DFT results

According to HSE, an O vacancy (charge +1; the missing O was bonded to 1 In and 2 Ga; nearest metals Ga at 1.8 Å, Ga at 2.0 Å, In at 2.5 Å, In at 3.2 Å and Ga at 3.7 Å) in a-InGaZnO4 obtained at a quenching rate of 3 K ps⁻¹ (remark: not checked against measurements; a learned potential made the glass) has an energy of charge state q minus the mean energy of states q−1 and q+1 (q is never stable when positive) of 1.59 eV.